Relaxed structures from a DFT study of these cases:
- an O vacancy with added F near the interface of Al2O3 on Ga-terminated GaAs(001)
- an O vacancy near the interface of Al2O3 on Ga-terminated GaAs(001)

They can include metastable forms and reference structures, such as a clean host or a free molecule. Learned potentials proposed many of the starting structures, and made any amorphous part.

A periodic cell (Al56As48FGa56H2O95, charge -1), relaxed in r2SCAN:
258
Lattice="11.3358 0 0 0 11.3358 0 -0.0466 0.1965 31.2178" pbc="T T T"
Ga 8.694 8.708 0.157
Ga 8.186 2.762 0.261
O 1.756 4.096 0.26
Ga 5.812 5.547 0.317
Ga 2.663 8.809 0.255
Ga 0.187 11.231 0.324
Ga 5.301 0.501 0.517
Ga 2.891 2.928 1.004
As 9.844 4.306 1.387
As 1.298 7.16 1.481
As 7.09 7.289 1.5
As 4.137 10.085 1.738
As 9.923 10.063 1.745
As 1.365 1.345 1.922
As 7.001 1.485 1.895
As 4.398 4.473 1.961
Ga 8.484 5.754 2.914
Ga 11.241 2.976 2.99
Ga 2.715 5.853 3.047
Ga 5.639 8.623 3.016
Ga 11.324 8.54 3.051
Ga 8.477 0.053 3.201
Ga 2.804 0.03 3.315
Ga 5.723 2.989 3.334
As 9.872 7.134 4.449
As 9.868 1.573 4.513
As 1.346 4.356 4.457
As 4.182 7.241 4.471
As 7.025 9.972 4.544
As 4.225 1.528 4.622
As 7.157 4.451 4.575
As 1.339 9.934 4.591
Ga 11.272 0.105 5.917
Ga 2.751 2.956 5.945
Ga 5.606 5.813 5.898
Ga 11.283 5.755 5.907
Ga 8.462 8.54 5.914
Ga 5.64 0.088 5.988
Ga 8.488 2.96 5.976
Ga 2.797 8.584 5.981
As 4.201 4.377 7.326
As 9.862 10.004 7.322
As 1.349 1.507 7.356
As 7.053 1.534 7.368
As 9.892 4.359 7.382
As 1.358 7.164 7.358
As 7.018 7.179 7.364
As 4.2 10.014 7.384
Ga 2.768 0.088 8.785
Ga 8.464 0.086 8.752
Ga 5.597 2.944 8.762
Ga 11.271 2.914 8.785
Ga 8.432 5.749 8.778
Ga 2.789 5.769 8.765
Ga 5.613 8.6 8.791
Ga 11.281 8.606 8.767
As 1.368 4.34 10.146
As 4.192 1.508 10.175
As 9.854 1.485 10.203
As 7.012 4.338 10.209
As 4.177 7.198 10.202
As 9.838 7.193 10.169
As 1.356 10.008 10.222
As 7.045 10.028 10.168
Ga 11.288 5.768 11.535
Ga 5.627 0.088 11.585
Ga 2.742 2.913 11.562
Ga 8.398 2.866 11.621
Ga 5.599 5.791 11.613
Ga 8.427 8.607 11.603
Ga 11.276 0.095 11.65
Ga 2.766 8.59 11.674
As 4.135 4.342 12.937
As 9.884 4.318 12.907
As 1.361 1.54 13.042
As 1.312 7.125 13.036
As 6.976 7.255 13.035
As 4.245 10.035 13.031
As 9.857 9.979 13.045
As 6.981 1.46 13.089
Ga 8.475 5.759 14.234
Ga 2.863 0.158 14.417
Ga 5.472 2.944 14.39
Ga 11.254 2.988 14.435
Ga 2.752 5.685 14.43
Ga 11.279 8.578 14.486
Ga 8.409 11.316 14.495
Ga 5.53 8.604 14.591
As 6.975 4.442 15.557
As 1.542 9.971 15.747
As 9.844 1.495 15.791
As 9.811 7.04 15.818
As 1.327 4.319 15.95
As 3.979 7.174 15.864
As 4.092 1.64 15.961
As 7.064 9.953 16.082
Ga 8.19 2.896 16.887
Ga 0.184 0.18 16.966
Ga 5.604 5.821 17.029
Ga 5.777 0.395 17.208
Ga 0.126 5.979 17.341
Ga 8.202 8.026 17.355
Ga 2.344 2.702 17.581
Ga 2.596 8.571 17.622
O 6.954 1.775 17.865
O 6.641 7.171 17.922
O 0.862 7.689 17.892
H 5.03 4.737 18.003
O 1.242 1.235 18.163
O 8.656 3.705 18.449
O 11.098 10.418 18.417
O 4.271 8.417 18.553
O 4.729 11.246 18.664
O 2.821 3.865 18.943
O 11.202 5.07 18.924
O 9.416 8.02 18.861
Al 11.098 8.717 18.855
O 2.241 10.002 19.134
Al 7.502 2.4 19.493
Al 5.796 7.613 19.522
Al 1.05 11.296 19.559
Al 10.001 3.814 19.665
Al 3.93 9.762 19.687
Al 5.164 0.768 20.105
O 6.354 3.768 20.069
Al 4.356 4.027 20.053
Al 1.347 4.73 20.13
O 9.12 2.202 20.216
O 4.851 6.095 20.152
O 6.876 0.727 20.305
O 0.317 3.127 20.29
O 1.782 6.577 20.274
O 7.342 6.859 20.358
O 6.036 9.3 20.368
Al 8.872 7.663 20.58
O -0.011 8.615 20.626
O 4.321 2.215 20.677
Al 7.258 5.154 20.808
O 10.866 11.242 20.79
O 9.029 4.754 20.91
O 1.82 0.884 20.981
Al 3.391 6.719 20.962
O 3.677 8.483 21.044
O 3.042 4.616 21.203
O 8.72 9.322 21.172
Al 7.297 10.457 21.195
O 4.211 10.996 21.153
Al 9.698 1.081 21.345
Al 0.475 7.029 21.451
Al 0.853 2.207 21.651
O 0.351 5.19 21.695
Al 10.408 9.771 21.684
Al 3.334 1.218 21.834
O 9.922 6.993 21.902
Al 4.822 9.366 22.12
O 8.524 0.205 22.227
Al 10.018 5.208 22.421
O 6.749 5.231 22.51
O 10.708 1.875 22.582
O 2.154 2.72 22.777
O 3.475 6.492 22.819
O 5.705 7.938 22.823
O 6.356 10.349 22.804
Al 2.957 4.483 22.97
O 1.065 7.644 23.065
O 6.7 2.144 23.269
Al 5.354 6.209 23.269
O 4.011 0.856 23.444
O 9.012 3.863 23.415
O 10.841 9.777 23.389
Al 7.21 3.83 23.523
O 4.618 4.323 23.523
O 3.581 9.449 23.521
Al 7.682 0.218 23.786
Al 2.707 7.856 23.753
Al 9.823 2.413 24.018
O 10.807 5.692 24.046
Al 6.759 8.882 23.987
Al 10.977 7.464 24.206
O 1.501 0.714 24.27
Al 5.374 1.613 24.258
F 7.142 7.265 24.547
O 8.157 9.937 24.477
Al 3.101 10.944 24.478
Al 1.561 2.555 24.613
O 2.093 4.398 24.56
Al 0.44 10.659 24.591
O 8.786 1.28 24.841
O 9.348 7.644 24.871
O 11.165 3.002 24.983
O 5.044 6.252 25.025
O 6.456 0.473 25.207
O 6.752 4.262 25.162
Al 4.922 4.447 25.324
O 1.887 9.862 25.252
O 4.695 2.645 25.491
Al 10.866 4.704 25.456
O 2.454 7.183 25.46
Al 9.497 9.324 25.471
O 5.838 9.03 25.573
O 0.045 8.244 25.77
O 10.546 10.776 25.841
Al 2.281 5.447 26.01
O 4.026 11.449 25.965
Al 5.89 7.298 26.166
Al 1.632 8.518 26.342
Al 7.817 1.141 26.431
O 2.053 2.302 26.389
O 9.396 5.064 26.382
Al 5.615 10.558 26.415
Al 8.966 7.043 26.54
Al 3.737 1.774 26.624
Al 7.566 4.556 26.706
O 3.762 4.8 26.693
O 0.664 5.185 26.742
O 7.326 6.457 26.872
O 7.968 2.782 27.024
O 8.888 8.896 27.104
O 6.706 0.186 27.625
O 4.702 7.22 27.554
Al 10.558 11.059 27.569
O 9.104 0.685 27.839
Al 0.895 2.287 27.782
O 6.094 4.469 27.878
O 2.24 8.989 27.927
O 4.886 9.866 27.933
O 0.733 0.537 28.025
O 10.708 3.144 28.011
O 9.945 6.881 28.031
Al 10.418 5.147 28.132
O 4.379 1.704 28.245
Al 4.582 5.531 28.247
Al 9.042 2.648 28.441
Al 3.917 8.495 28.493
O 11.052 9.692 28.551
Al 9.696 8.532 28.749
O 8.699 4.479 28.843
Al 4.85 11.347 28.823
Al 1.473 10.355 28.948
O 1.889 2.856 29.129
O 3.146 5.383 29.191
Al 7.724 11.464 29.226
Al 7.019 4.887 29.321
O 3.053 11.328 29.356
Al 3.171 1.757 29.56
O 0.162 5.363 29.586
O 5.78 6.1 29.737
O 8.448 9.849 29.725
Al 1.777 4.595 29.799
O 8.314 1.85 29.901
O 6.046 11.481 30.118
O 3.724 8.446 30.19
H 10.841 0.926 30.398
O 9.819 7.731 30.483
O 1.239 10.11 30.734
O 6.918 4.245 30.959
O 3.979 2.006 31.086
Ga 10.899 6.269 31.134

A periodic cell (Al56As48FGa56H2O95, net moment 1 μB), relaxed in r2SCAN:
258
Lattice="11.3358 0 0 0 11.3358 0 -0.0466 0.1965 31.2178" pbc="T T T"
Ga 8.676 8.722 0.149
Ga 8.167 2.775 0.223
O 1.77 4.138 0.244
Ga 2.614 8.817 0.198
Ga 5.799 5.516 0.261
Ga 0.145 11.239 0.299
Ga 5.294 0.483 0.495
Ga 2.872 2.93 0.982
As 9.825 4.312 1.359
As 1.281 7.165 1.46
As 7.068 7.274 1.46
As 4.117 10.062 1.695
As 9.907 10.066 1.743
As 1.339 1.348 1.896
As 6.99 1.491 1.867
As 4.393 4.468 1.935
Ga 8.469 5.755 2.887
Ga 11.22 2.979 2.967
Ga 2.706 5.854 3.014
Ga 11.314 8.54 3.036
Ga 5.62 8.609 2.983
Ga 8.46 0.061 3.183
Ga 2.792 0.024 3.273
Ga 5.716 2.986 3.312
As 1.339 4.355 4.432
As 9.861 7.131 4.43
As 9.859 1.573 4.5
As 4.174 7.233 4.453
As 7.009 9.965 4.516
As 4.215 1.519 4.594
As 7.151 4.447 4.557
As 1.337 9.934 4.572
Ga 11.27 0.105 5.901
Ga 2.745 2.952 5.921
Ga 5.602 5.81 5.882
Ga 11.278 5.752 5.888
Ga 8.454 8.541 5.894
Ga 5.633 0.081 5.966
Ga 8.485 2.961 5.963
Ga 2.796 8.583 5.965
As 1.35 1.504 7.344
As 4.2 4.37 7.308
As 1.359 7.158 7.342
As 9.862 10.001 7.306
As 7.052 1.526 7.351
As 9.894 4.354 7.372
As 7.018 7.175 7.352
As 4.2 10.01 7.374
Ga 8.468 0.084 8.744
Ga 5.604 2.941 8.748
Ga 2.772 0.088 8.78
Ga 11.276 2.91 8.781
Ga 8.435 5.747 8.771
Ga 2.792 5.763 8.756
Ga 5.618 8.598 8.788
Ga 11.284 8.603 8.755
As 1.378 4.332 10.144
As 4.206 1.508 10.166
As 9.863 1.478 10.201
As 7.022 4.328 10.203
As 4.183 7.19 10.197
As 9.85 7.185 10.16
As 1.362 10.001 10.214
As 7.057 10.023 10.164
Ga 11.299 5.764 11.538
Ga 5.643 0.095 11.585
Ga 2.763 2.911 11.571
Ga 8.41 2.86 11.634
Ga 5.61 5.783 11.617
Ga 8.444 8.6 11.603
Ga 11.288 0.087 11.658
Ga 2.775 8.586 11.68
As 9.904 4.313 12.913
As 1.389 1.523 13.042
As 4.155 4.337 12.952
As 1.324 7.117 13.043
As 6.997 7.244 13.028
As 4.264 10.034 13.02
As 6.997 1.452 13.103
As 9.875 9.965 13.052
Ga 8.492 5.751 14.256
Ga 2.896 0.146 14.447
Ga 5.491 2.941 14.427
Ga 11.295 2.984 14.437
Ga 2.779 5.698 14.461
Ga 11.292 8.564 14.518
Ga 8.424 11.291 14.519
Ga 5.556 8.61 14.584
As 6.992 4.448 15.581
As 9.89 1.476 15.768
As 1.584 9.939 15.772
As 9.813 7.037 15.85
As 4.008 7.218 15.861
As 4.118 1.627 15.992
As 1.36 4.305 15.963
As 7.07 9.926 16.105
Ga 8.248 2.882 16.876
Ga 0.214 0.165 16.984
Ga 5.586 5.827 17.06
Ga 5.809 0.382 17.259
Ga 0.151 5.962 17.349
Ga 8.161 7.976 17.409
Ga 2.36 2.682 17.625
O 7.056 1.718 17.83
Ga 2.583 8.618 17.785
H 4.9 4.716 17.891
O 0.872 7.675 17.924
O 6.626 7.113 18.024
O 1.271 1.198 18.189
O 8.727 3.664 18.439
O 11.154 10.366 18.408
O 4.288 8.419 18.611
O 4.752 11.269 18.717
Al 11.049 8.673 18.848
O 11.223 5.091 18.939
O 9.376 7.956 18.913
O 2.82 3.829 18.988
O 2.319 9.968 19.255
Al 7.527 2.391 19.469
Al 5.699 7.619 19.622
Al 1.077 11.263 19.591
Al 9.974 3.922 19.737
Al 4.055 9.758 19.803
O 6.318 3.711 19.889
Al 4.34 3.982 20.083
O 4.876 5.939 20.132
Al 5.173 0.78 20.177
Al 1.312 4.764 20.198
O 6.895 0.769 20.294
O 1.874 6.577 20.343
O 9.07 2.362 20.378
O 0.295 3.169 20.36
O 6.062 9.383 20.39
O 7.2 6.931 20.516
Al 8.787 7.658 20.642
O 0.024 8.647 20.592
Al 7.061 5.158 20.673
O 10.833 11.284 20.735
O 4.317 2.207 20.755
O 8.915 5.018 20.823
O 1.817 0.863 21.006
Al 3.476 6.54 21.124
O 4.017 8.286 21.139
O 8.708 9.37 21.11
Al 7.328 10.529 21.207
O 4.23 10.982 21.227
O 3.051 4.583 21.272
Al 9.701 1.137 21.37
Al 0.536 7.088 21.446
O 0.168 5.318 21.636
Al 10.382 9.797 21.6
Al 0.859 2.198 21.673
Al 3.317 1.201 21.891
O 9.914 7.236 22.038
O 8.528 0.253 22.232
O 6.412 4.872 22.314
Al 5.032 9.28 22.277
Al 9.823 5.373 22.453
O 10.768 1.775 22.64
O 2.119 2.718 22.802
O 6.451 10.38 22.845
O 3.388 6.369 22.945
O 1.034 7.728 23.04
O 6.221 7.976 23.019
Al 3.032 4.477 23.064
O 6.657 2.06 23.176
O 9.052 3.79 23.201
O 10.749 9.745 23.34
Al 7.28 3.696 23.372
Al 6.322 6.285 23.405
O 3.97 0.865 23.511
F 8.073 6.097 23.454
O 3.711 9.343 23.593
O 4.49 3.734 23.742
Al 7.554 0.464 23.75
Al 2.667 7.802 23.776
Al 10.658 7.7 23.869
Al 9.866 2.458 23.999
O 10.626 5.892 24.048
Al 7.195 9.041 24.104
Al 5.197 1.958 24.188
O 1.503 0.716 24.294
Al 0.397 10.71 24.486
Al 3.097 10.882 24.49
Al 1.55 2.581 24.61
O 2 4.446 24.562
O 8.239 10.36 24.633
O 8.837 8.005 24.697
O 8.699 1.506 24.831
O 5.382 6.223 24.905
O 11.166 3.101 24.961
O 6.854 4.204 25.012
O 1.764 9.741 25.062
O 6.353 0.581 25.195
Al 5.024 4.397 25.372
Al 10.909 4.834 25.382
O 2.339 7.196 25.484
Al 9.479 9.515 25.534
O 11.036 8.219 25.628
O 6.097 9 25.581
O 4.899 2.616 25.808
O 10.625 10.872 25.839
Al 2.252 5.471 26.003
O 3.943 11.364 26.003
Al 5.842 7.338 26.22
Al 1.363 8.49 26.24
O 9.422 5.144 26.328
Al 5.641 10.588 26.345
Al 7.701 1.235 26.376
O 2.079 2.332 26.381
Al 9.008 7.188 26.469
Al 7.633 4.613 26.577
O 3.799 4.927 26.582
O 7.372 6.552 26.648
Al 3.74 1.704 26.657
O 0.643 5.257 26.748
O 7.934 2.851 27.035
O 8.885 8.982 27.119
O 4.64 7.254 27.505
O 6.672 0.213 27.62
Al 10.555 11.153 27.573
O 6.12 4.612 27.715
O 9.076 0.734 27.816
Al 0.903 2.328 27.77
O 2.118 9.016 27.778
O 4.881 9.845 27.863
O 0.74 0.584 28.039
O 10.71 3.175 27.984
O 9.932 6.949 27.995
Al 10.413 5.201 28.085
Al 4.553 5.563 28.196
O 4.347 1.668 28.293
Al 9.041 2.682 28.407
Al 3.793 8.547 28.374
O 11.025 9.743 28.512
O 8.705 4.535 28.809
Al 9.673 8.589 28.758
Al 4.868 11.317 28.788
Al 1.443 10.358 28.909
O 3.099 5.362 29.085
O 1.877 2.841 29.152
Al 7.006 4.883 29.233
Al 7.722 11.493 29.193
O 3.044 11.258 29.341
Al 3.128 1.69 29.576
O 0.147 5.386 29.562
O 5.735 6.069 29.674
O 8.447 9.874 29.72
Al 1.757 4.596 29.774
O 8.305 1.882 29.874
O 3.573 8.432 30.064
O 6.046 11.46 30.106
H 10.78 0.946 30.393
O 9.811 7.756 30.472
O 1.184 10.12 30.703
O 6.889 4.231 30.875
O 3.939 1.965 31.097
Ga 10.883 6.282 31.107

A periodic cell (Al56As48FGa56H2O95, net moment 1 μB), relaxed in r2SCAN:
258
Lattice="11.3358 0 0 0 11.3358 0 -0.0466 0.1965 31.2178" pbc="T T T"
Ga 8.16 2.755 0.239
Ga 8.671 8.704 0.156
Ga 2.588 8.821 0.229
O 1.701 4.07 0.284
Ga 5.801 5.506 0.287
Ga 0.141 11.253 0.313
Ga 5.281 0.473 0.492
Ga 2.864 2.903 0.992
As 9.817 4.298 1.373
As 1.266 7.155 1.47
As 7.068 7.266 1.477
As 4.113 10.056 1.707
As 9.902 10.059 1.742
As 1.342 1.328 1.924
As 6.977 1.472 1.874
As 4.379 4.453 1.936
Ga 8.466 5.745 2.901
Ga 11.225 2.973 2.974
Ga 2.702 5.848 3.021
Ga 11.305 8.535 3.045
Ga 5.62 8.604 2.994
Ga 8.458 0.051 3.189
Ga 5.707 2.978 3.316
Ga 2.796 11.344 3.297
As 1.337 4.352 4.44
As 9.857 7.126 4.44
As 9.858 1.567 4.502
As 4.172 7.227 4.457
As 7.009 9.961 4.525
As 4.215 1.514 4.607
As 7.144 4.438 4.562
As 1.333 9.921 4.584
Ga 11.269 0.103 5.905
Ga 2.746 2.951 5.928
Ga 5.602 5.807 5.886
Ga 11.279 5.751 5.896
Ga 8.454 8.538 5.902
Ga 5.636 0.08 5.975
Ga 8.484 2.956 5.965
Ga 2.797 8.575 5.973
As 1.35 1.502 7.347
As 4.202 4.37 7.314
As 9.863 10 7.311
As 7.055 1.526 7.357
As 9.893 4.352 7.374
As 1.361 7.155 7.351
As 7.018 7.173 7.355
As 4.202 10.007 7.378
Ga 8.473 0.086 8.748
Ga 2.775 0.09 8.781
Ga 5.608 2.944 8.752
Ga 11.279 2.912 8.782
Ga 8.438 5.748 8.772
Ga 2.797 5.764 8.762
Ga 5.622 8.599 8.79
Ga 11.289 8.605 8.758
As 1.381 4.334 10.145
As 4.21 1.512 10.166
As 9.868 1.482 10.203
As 7.028 4.332 10.206
As 4.188 7.194 10.2
As 9.854 7.188 10.159
As 1.367 10.006 10.217
As 7.061 10.025 10.164
Ga 11.304 5.77 11.536
Ga 5.65 0.101 11.582
Ga 2.768 2.916 11.57
Ga 8.419 2.866 11.635
Ga 5.618 5.79 11.618
Ga 8.452 8.606 11.602
Ga 11.297 0.095 11.659
Ga 2.783 8.594 11.681
As 4.162 4.344 12.947
As 9.915 4.318 12.914
As 1.395 1.534 13.045
As 1.33 7.125 13.038
As 7.007 7.252 13.025
As 4.273 10.046 13.02
As 9.883 9.974 13.05
As 7.004 1.459 13.098
Ga 8.503 5.761 14.251
Ga 2.91 0.164 14.447
Ga 5.497 2.947 14.419
Ga 11.306 2.998 14.445
Ga 2.786 5.709 14.453
Ga 11.303 8.573 14.512
Ga 8.436 11.305 14.514
Ga 5.571 8.624 14.579
As 7.004 4.448 15.569
As 9.897 1.49 15.77
As 9.834 7.04 15.84
As 4.019 7.229 15.842
As 1.591 9.959 15.763
As 4.123 1.651 15.994
As 1.374 4.323 15.971
As 7.087 9.945 16.098
Ga 8.255 2.894 16.885
Ga 0.229 0.19 16.987
Ga 5.595 5.828 17.029
Ga 5.824 0.406 17.244
Ga 0.164 5.975 17.36
Ga 8.191 7.992 17.387
Ga 2.368 2.718 17.653
O 7.048 1.751 17.843
Ga 2.588 8.656 17.772
H 4.918 4.747 17.905
O 0.882 7.697 17.909
O 6.632 7.144 17.955
O 1.275 1.229 18.2
O 8.735 3.676 18.444
O 11.159 10.389 18.402
O 4.288 8.443 18.596
O 4.768 11.298 18.699
Al 11.063 8.694 18.84
O 11.23 5.082 18.94
O 9.4 7.961 18.895
O 2.821 3.869 19.023
O 2.326 10.011 19.225
Al 7.533 2.433 19.481
Al 5.743 7.624 19.543
Al 1.08 11.284 19.596
Al 9.984 3.916 19.745
Al 4.058 9.786 19.797
O 6.331 3.774 19.912
Al 5.184 0.836 20.144
Al 4.346 4.056 20.123
O 4.811 6.039 20.122
Al 1.302 4.775 20.211
O 6.901 0.779 20.298
O 1.814 6.61 20.318
O 9.087 2.356 20.368
O 0.305 3.163 20.385
O 7.231 6.928 20.431
O 6.041 9.347 20.369
Al 8.808 7.648 20.627
O 0.026 8.668 20.582
Al 7.114 5.187 20.75
O 10.841 11.29 20.734
O 4.327 2.261 20.758
O 8.943 4.997 20.832
O 1.837 0.874 21.028
Al 3.412 6.684 21.047
O 3.872 8.424 21.127
O 8.7 9.361 21.088
Al 7.308 10.509 21.188
O 4.261 11.04 21.194
O 3.01 4.663 21.308
Al 9.71 1.143 21.376
Al 0.488 7.091 21.444
Al 10.37 9.799 21.591
Al 0.87 2.193 21.697
O 0.177 5.308 21.657
Al 3.365 1.194 21.869
O 9.95 7.245 22.031
O 8.534 0.234 22.218
O 6.326 4.957 22.314
Al 5.016 9.237 22.275
Al 9.787 5.335 22.501
O 10.801 1.718 22.67
O 2.127 2.734 22.85
O 6.451 10.298 22.821
O 3.517 6.566 22.915
O 1.046 7.705 23.034
O 6.023 7.831 23.04
Al 2.883 4.48 23.071
O 9.071 3.664 23.204
O 6.705 2.142 23.27
F 8.251 5.846 23.299
Al 5.324 6.134 23.332
O 10.748 9.726 23.327
Al 7.301 3.901 23.435
O 3.998 0.879 23.5
O 3.717 9.408 23.598
Al 7.632 0.367 23.756
O 4.462 4.341 23.756
Al 2.628 7.931 23.815
Al 10.657 7.634 23.863
Al 9.86 2.374 24.028
O 10.691 5.846 24.059
Al 7.148 8.835 24.078
O 1.517 0.68 24.316
Al 5.357 1.7 24.273
Al 0.389 10.671 24.476
Al 3.093 10.899 24.48
Al 1.518 2.549 24.646
O 1.904 4.454 24.589
O 8.217 10.2 24.56
O 8.816 7.869 24.71
O 8.758 1.351 24.876
O 11.141 3.032 25.013
O 1.771 9.68 25.022
O 6.815 4.221 25.104
O 5.286 6.27 25.093
O 6.397 0.507 25.209
Al 10.918 4.786 25.391
Al 5.002 4.443 25.46
O 2.327 7.183 25.492
Al 9.467 9.428 25.51
O 4.741 2.633 25.609
O 11.03 8.193 25.608
O 6.11 8.95 25.615
O 10.618 10.801 25.833
Al 2.231 5.463 26.031
O 3.972 11.367 25.983
O 9.419 5.12 26.329
Al 5.861 7.328 26.335
Al 1.341 8.469 26.252
Al 7.773 1.168 26.418
O 2.048 2.303 26.398
Al 5.65 10.521 26.363
Al 8.999 7.114 26.481
Al 3.717 1.71 26.628
Al 7.624 4.588 26.638
O 3.725 4.861 26.687
O 0.627 5.228 26.784
O 7.369 6.517 26.788
O 7.93 2.803 27.04
O 8.884 8.941 27.114
O 4.616 7.23 27.587
Al 10.541 11.096 27.562
O 6.672 11.507 27.622
O 9.071 0.688 27.821
Al 0.876 2.301 27.788
O 6.068 4.553 27.759
O 2.104 9.018 27.775
O 4.862 9.828 27.867
O 0.71 0.557 28.037
O 10.692 3.157 28.012
O 9.956 6.924 27.997
Al 10.428 5.179 28.085
O 4.364 1.681 28.248
Al 4.519 5.538 28.266
Al 9.025 2.672 28.428
Al 3.767 8.54 28.4
O 11.02 9.708 28.525
O 8.671 4.518 28.783
Al 9.667 8.553 28.756
Al 4.865 11.318 28.768
Al 1.435 10.359 28.917
O 1.868 2.828 29.149
O 3.115 5.332 29.227
Al 7.713 11.465 29.211
Al 6.985 4.875 29.252
O 3.043 11.279 29.305
Al 3.149 1.707 29.55
O 0.133 5.361 29.583
O 5.741 6.071 29.705
O 8.434 9.85 29.725
Al 1.732 4.564 29.821
O 8.298 1.857 29.882
O 3.538 8.455 30.084
O 6.03 11.454 30.099
H 10.779 0.968 30.413
O 9.794 7.731 30.474
O 1.186 10.144 30.711
O 6.891 4.219 30.892
O 3.942 1.964 31.081
Ga 10.865 6.264 31.121
